r²SCAN gives Cu3 S8 Ta2 Tl3 (space group P1) a lattice constant a of 5.541 Å, a lattice constant b of 7.392 Å and a lattice constant c of 10.26 Å.